First-principles data

formula, symmetry, system, experimental value, method, calculated energy gap [eV]
rhombohedral Ga₅N₄Sb, R3m, -, -, DFT-PBEsol, 0.00
mixed-valence perovskite CsAuBr₃, -, -1.6% biaxial strain in the (001) plane, "unstrained CsAuBr3 (distorted perovskite, I4/mmm): optical gap 1.6 eV (optical reflectivity)", HSE06@PBE, 0.86
rhombohedral Al₆NAs₅, R3, -, -, DFT (r2SCAN), 0.92
triclinic C₃H₅N₉, P1̄, -, -, rVV10, 3.05